Computed values

formula	space group	system	functional	remark	result
cubic TmFe4Cu3O12	Im-3	neutral vacant Fe site, periodic cell with 40 atoms	PBEsol	-	average outward displacement of the defect's nearest neighbors 0.106 Å; maximum displacement of a host atom from its unrelaxed position 0.200 Å
NbSi4C5	P3m1	neutral Li interstitial, 70-atom cell, from the pure elements	TPSS	doubtful: it includes the strain energy of another functional's geometry	energy of formation 0.6 eV
orthorhombic RbNa5As2	Immm	(010) facet, 4.5 Å thick	sX-LDA	-	calculated band gap 0.5 eV
orthorhombic CaTi2In2Ga2	Imm2	-	HSE06	-	calculated band gap 0.0 eV
orthorhombic CsClF2	Pnnm	neutral vacant F site, periodic cell with 32 atoms	PBEsol+D3(BJ)	-	total spin moment per cell 1 μB; max. atomic spin moment ms 0.556 μB
pyrite-type ruthenium oxide	-	Se-on-Ru substitution, 1-in-8 replacement	PBEsol	-	near-Fermi-level density of states (DOS, window half-width ≈ 0.4 eV) 0.539 states/eV per atom
orthorhombic InGaAl2P4	Amm2	Pb-on-In substitution, 1-in-4 replacement	PET-OMat-S (machine-learned potential)	-	ΔE_sub 1.3 eV
orthorhombic B4N3P	Amm2	neutral vacant P site, periodic cell with 64 atoms	r²SCAN+rVV10	-	total spin moment per cell 1 μB; max. atomic spin moment ms 0.119 μB
monoclinic Ta2NbSbO10	Cm	neutral vacant O site (site 5 of 8), supercell size: 28 atoms, reference: pure elements	PBEsol	-	energy of formation 2.1 eV
MoRh2Zn	P4/mmm	(110) surface, 5.9 Å film	LDA	doubtful: it includes the strain energy of another functional's geometry	surface energy 2.8 J/m²
monoclinic Ga7NP3As3	Cm	Si-on-P substitution (site 2 of 3), 1-in-9 replacement	HSE06	doubtful: the cells may differ in a second way, such as a distortion that only some of them made, so their differences needn't come from the stated change	calculated width of the largest electronic gap close to EF 0.609 eV; calculated highest occupied to lowest unoccupied eigenvalue gap 0.000 eV
hexagonal ZrTiB4	P6/mmm	(11-20) facet, 6.2 Å thick	HSE12s	-	near-Fermi-level density of states (DOS, window half-width ≈ 0.2 eV) 0.293 states/eV per atom